Simulation summary

Q: What does HSE06 ΔSCF on r2SCAN geometries give for an In atom (with a share of the trapped electrons; neighbours O at 2.32, 2.37 and 2.51 Å; nearest metal Zn at 3.05 Å; 3.56 Å from the defect) at interstitial H (charge -1; as a hydroxyl; nearest metals Ga at 2.4 Å, In at 2.6 Å, Ga at 2.7 Å, Zn at 2.8 Å and In at 3.3 Å) in amorphous-phase InGaZnO4 (remark: not checked against measurements; a learned potential made the glass; it may ionize in a larger cell; metals trap two of the electrons, and in HSE06 such forms are almost never as stable as charge +1; without the cell's charged background, about 0.2 eV higher per unit of positive charge)?
A: The In 3d core-level binding energy shift relative to the In average in the defect-free film is -0.40 eV.

Task: estimate the DFT (r2SCAN) result for a defect pair of a fluorine-for-oxygen substitution and interstitial hydrogen in alpha-quartz silicon dioxide (P3221) (charge 0, C1 symmetry, local vibrational mode: the highest of 4, mainly a stretch of Si-H).
Answer: harmonic frequency shift on replacing the defect's hydrogen with deuterium -708.9 cm⁻¹, H/D wavenumber ratio in the harmonic approximation on deuteration of the defect 1.393 and Δω_harm (²⁸Si→³⁰Si, one Si at 1.44 Å from defect H) -2.4 cm⁻¹

Q: What does DFT (r2SCAN) give for a Ga vacancy with added 3 H near the interface of amorphous HfO2 on amorphous InGa3Zn2O8 (3.0 Å into the amorphous InGa3Zn2O8 from interface 1) (remark: one site in one model; the defect moves or rebonds away from this site; includes a wider rearrangement of the stack; not checked against measurements)?
A: The −ΔE for the capture of 3 free H atoms, EF at the VBM of a-InGa3Zn2O8 is 14.26 eV.

Task: estimate the r2SCAN+rVV10 result for a monolayer of PtS2 atop a polar Ga2S3 monolayer isostructural with α-In2Se3 (1×1 on 1×1 cells, the polar layer strained to fit, the polar layer's dipole towards PtS2, which lies on its fourfold side) (remark: not checked against measurements).
Answer: conduction band discontinuity, Ec(PtS2) − Ec(polar layer) -1.127 eV and vacuum-aligned CBM of PtS2 (vacuum reference below the polar layer) -6.061 eV

Task: estimate the CCSD(T)//ωB97X-D3(BJ) result for the gas-phase DEA reaction ZrHCl2 + e⁻ → ZrHCl + Cl⁻ (remark: not checked against measurements).
Answer: thermochemical onset at 0 K 1.87 eV

Task: estimate the r2SCAN+rVV10 result for one Cl atom on free-standing graphene with a six-atom hole (one ring) whose 6 rim atoms each carry one H (remark: barely checked against measurements).
Answer: Eb (most stable site, vs. free atom, positive when bound) 1.66 eV and energy relative to ½ Cl2 (at its deepest site) -0.37 eV

Q: What does r2SCAN+rVV10//rev-vdW-DF2 give for the step in which adsorbed TiBr4 and adsorbed AlI3 react to give adsorbed AlBrI3 and adsorbed TiBr3 on Al-terminated Al3Ti(110) (remark: this method puts whole depositions too far uphill; may include the slab's own magnetism; the program warned about an electronic state)?
A: The reaction energy for separately adsorbed reactants and products is 1.09 eV.

Q: What does RPBE-D3//r2SCAN+rVV10 give for atomic N adsorbed on bare β-Si3N4(0001) (coverage 0.67 per nm²) (remark: not checked against measurements; the surface is metastable, as it has a lower form)?
A: The energy of adsorption, negative when adsorption is favorable is -3.81 eV and the binding energy relative to ½ N2 (negative = more stable than ½ N2) is 1.25 eV.

Task: estimate the PBE0-D3(BJ)//ωB97X-D3(BJ) result for the electron-impact fragmentation of C2F5Cl gas into the positive ion CF2Cl⁺ and the negative ion CF3⁻ (parent molecule: chloropentafluoroethane) (remark: not checked against measurements).
Answer: thermochemical onset at 0 K 10.75 eV

Q: What does r2SCAN+rVV10 give for wurtzite AlN with Sc on 41.7% of the cation sites, with the dopants confined to every second basal plane (stress-free, Al28Sc20N48 cell, uniform polarization reversal through the layered hexagonal structure)?
A: The spontaneous polarization Ps (half the switched charge along c) is 111.2 μC/cm², the average relative displacement of anions and cations on polarization reversal is 1.122 angstrom and the mean effective charge of an anion over its switching displacement is -2.95 e.

Task: estimate the r2SCAN-D4//ωB97X-D3(BJ) result for e + LuOF → O + LuF+ + 2e (dissociative ionization, gas phase) (remark: not checked against measurements).
Answer: thermochemical onset at 0 K 12.55 eV

Q: What does RPBE at r2SCAN's lattice give for a defect pair of a nitrogen-site vacancy and interstitial hydrogen in w-aluminium nitride (charge +2, C3v symmetry) (remark: the H fills the vacancy)?
A: The mean H–Al distance (defect H to 3 Al neighbours) is 2.016 angstrom.

Q: What does r2SCAN+rVV10//rev-vdW-DF2 give for the surface dissociation step Si2(ad) → 2 Si(ad) on molybdenum(321) (remark: not checked against measurements; an adsorbate's atoms are at most weakly bonded to each other)?
A: The reaction energy for separately adsorbed reactants and products is -0.13 eV.

Task: estimate the DFT (PBEsol) result for wurtzite-structure AlN with 33.3% of its cation sites occupied by La ((0001) film at -1% biaxial strain, one quasi-random Al32La16N48 cell) (remark: the same calculation in r2SCAN+rVV10 missed its lab check).
Answer: high-frequency dielectric constant perpendicular to the c axis 6.71 and ε∞,∥ 6.69

Task: estimate the scalar-relativistic r2SCAN result for the isolated neutral K–Hg diatomic system (lowest electronic state found, positive if the Hg end is positive).
Answer: dipole moment at R = 2.2 Å -6.75 D, dipole moment at R = 2.4 Å 1.46 D, dipole moment at R = 2.6 Å 0.92 D, dipole moment at R = 2.8 Å 0.42 D, dipole moment at R = 3 Å 0.01 D and dipole moment at R = 3.25 Å -0.38 D

Q: What does RPBE ΔSCF on r2SCAN+rVV10 geometries give for a C atom (bonded to N and 2 C; C-N 1.37 Å, C-C 1.41 to 1.45 Å) of intact adsorbed benzotriazole on pristine RuAl (110) facet (coverage 1.00 per nm²) (remark: its lab check passed, but had no case like this)?
A: The binding energy Eb of the carbon 1s level with respect to the Fermi energy after calibration to one experimental line is 284.93 eV.

Task: estimate the r2SCAN+rVV10//rev-vdW-DF2 result for CH3C on CoSi2(110) with mixed Co/Si termination (1.21 nm² cell) (remark: not checked against measurements; the surface itself rearranges; lies above a mixture of thinner and denser layers in rev-vdW-DF2; may be too high, as it was run without spin).
Answer: E_form per adsorbate (mean, 9.1 nm⁻², reference states CH4(g), H2(g)) 2.27 eV

Task: estimate the HISS result for oxygen vacancy in amorphous indium–gallium–zinc oxide (In:Ga:Zn atomic ratio 1:1:2) (162-atom sample no. 1) (remark: a learned potential made the glass; not checked against measurements; corrected for the glass's own relaxation).
Answer: Em (long-range, from the deepest site), q = +2 1.57 eV

Task: estimate the rev-vdW-DF2//r2SCAN+rVV10 result for octafluorocyclobutane adsorbed on Si(100)-(2×1), with one F on each dimer atom (coverage 0.85 per nm², intact) (remark: not checked against measurements).
Answer: energy of adsorption, negative when adsorption is favorable -0.26 eV

Task: estimate the r2SCAN on r2SCAN+rVV10 geometries result for a surface O atom (bonded to 3 Al, and to Zr of the adsorbate; 0.1 Å below the adsorbate-free surface's top heavy atom; O-Al 1.79 to 2.00 Å, O-adsorbate Zr 2.31 Å) beside intact adsorbed ZrCl4 on bare α-Al2O3(0001) (coverage 0.73 per nm²).
Answer: Bader atomic charge q(O) in the electronic ground state -1.61 e and Bader charge of O with the core hole (hole charge included) -0.94 e

Task: estimate the optB88-vdW//rev-vdW-DF2 result for the elementary step CH3CCH* → CH3CC* + H* on the N-terminated (10-11) surface of ε-phase TaN (remark: not checked against measurements).
Answer: reaction energy for separately adsorbed reactants and products 0.01 eV

Task: estimate the optB88-vdW//r2SCAN+rVV10 result for the reaction Mo(cht)(CO)3 → Mo(cht)(CO)2* + CO (Mo(cht)(CO)3 = tricarbonyl(cycloheptatriene)molybdenum) on Cu2O(100) with 5.6 bridging OH per nm² (a model of copper's native oxide) (1.43 nm² cell) (remark: not checked against measurements).
Answer: ΔE, separated reactants → adsorbed products -0.05 eV, E(separated products) − E(separated reactants) 0.32 eV and E_des of the gaseous product 0.37 eV

Task: estimate the ωB97M-V/SMD//B3LYP-D4 with no outer waters result for [PtCl(OH)5]²⁻ in aqueous solution (octahedral, singlet).
Answer: highest occupied MO energy -9.196 eV, lowest unoccupied MO energy (orbital may be spatially diffuse) 0.644 eV, gas-to-solution transfer energy (continuum solvent model) -880.3 kJ/mol and dipole moment μ about the centre of mass 1.75 D

Q: What does scalar-relativistic MP2 give for the isolated neutral Be–Pb diatomic system (lowest electronic state found, relative to the separate atoms) (remark: not checked against measurements; lacks spin-orbit coupling, which matters here; less sure, as one determinant describes the pair poorly)?
A: The potential energy of interaction with the atoms 2.2 Å apart is -0.632 eV.